Calculated properties

At the HSE06 level, MoSi2(001)/Si(110) interface with As substituted for Si (areal density 1.59 × 10¹⁴ cm⁻²) (remark: a nearly equal site gives another shift; the contact is strongly strained; an idealized interface; the same calculation in r2SCAN failed its lab check) shows a relative energy when substituting for Si in the bulk-like region of Si (main interface site = 0) of 0.82 eV, a substitutional impurity energy in the second atomic plane of silicon, referenced to the principal interface site of 0.00 eV, an energy on the substitutional site in the first atomic layer of Si relative to the main interface site of 0.03 eV and an energy change on moving the impurity from the main interface site to the Si site in the bulk of MoSi2 of 0.93 eV.
At the HSE06 level, Al_Si at the SiO2/Si(001) interface, interface model with a dimer (areal density 1.69 × 10¹⁴ cm⁻²) (remark: energies inside the insulator are largely the cost of charging the slab; an idealized interface; this method failed its lab check) shows a relative energy when substituting for Si in the bulk-like region of Si (main interface site = 0) of 1.00 eV and an energy on the substitutional site in the first atomic layer of Si relative to the main interface site of 0.00 eV.
According to r²SCAN, C_Si substitutional impurity at the NiSi2(111)∥Si(111) interface, type-A orientation (areal density 1.95 × 10¹⁴ cm⁻²) (remark: another sort of site lies lower; a lone dopant may differ; an idealized interface; this method failed its lab check) has an energy change on moving the impurity from the main interface site to the Si site in the bulk of NiSi2 of 2.28 eV.
At the HSE06 level, the Si0.5Ge0.5/Si(001) heterojunction with C on an interfacial Ge or Si site (areal density 1.69 × 10¹⁴ cm⁻²) (remark: the alloy is an ordered stand-in) shows a relative energy when substituting for Si in the bulk-like region of Si (main interface site = 0) of 0.04 eV, a dopant energy on the Si lattice site in the third Si atomic layer from the interface, relative to the primary interface site of 0.00 eV, a substitutional impurity energy in the second atomic plane of silicon, referenced to the principal interface site of 0.00 eV and an energy change on moving the impurity from the main interface site to the Ge site in the bulk of Si0.5Ge0.5 of 0.20 eV.